Calculated properties

rock salt magnesium oxide, pair made of a substitutional Ti impurity at the Mg site and a Mg vacancy, charge -2, spin 1, about C2v symmetry, nucleus: O with 5 Mg at 1.98 to 2.05 Å, 3.65 Å from the atom with the most spin, mean of 2 alike
functional: HSE06
¹⁷O principal hyperfine coupling constant (smallest in magnitude): 0.18 MHz
intermediate-magnitude principal value of the ¹⁷O hyperfine tensor: 0.18 MHz
largest-magnitude principal value of the ¹⁷O hyperfine tensor: -0.52 MHz
A$_{iso}$^core(¹⁷O): 0.03 MHz

aqueous [WO2(C3H3O4)2(OH)]⁻, distorted octahedral, singlet, ligand bound by 3 carboxyl O, protonated at carboxyl O ×2; ligand, in any protonation state: malonate
functional: B3LYP-D4/C-PCM with no outer waters
O–H bond length of the H with the most positive partial charge: 0.979 Å
zero-point vibrational energy: 400.7 kJ mol⁻¹
co-ordination number of the tungsten centre: 6